Simulation summary

crystal & space group & theory & reflectance (450 nm) [%] & reflectance (550 nm) [%] & reflectance (633 nm) [%] & reflectance (650 nm) [%] \\
\hline
hexagonal Au3Mg6Ba2 & P-62m & r2SCAN & 72 & 71 & 77 & 77 \\
monoclinic RhMg2Ge2 & C2/m & r2SCAN & 48 & 47 & 52 & 53 \\
hexagonal SnPt2Sb & P-6m2 & r2SCAN & 60 & 61 & 59 & 60 \\
cubic Ag2MgY & Fm-3m & r2SCAN & 41 & 49 & 71 & 73 \\
orthorhombic GaAu6Ag5 & Cmmm & r2SCAN & 49 & 76 & 87 & 88 \\
monoclinic Zn2RuLa & P21/m & r2SCAN & 50 & 53 & 55 & 55 \\
hexagonal Ni2YB & P6222 & r2SCAN & 53 & 52 & 55 & 55 \\
tetragonal CuFe4Ti5 & P4/mmm & r2SCAN & 51 & 51 & 54 & 54 \\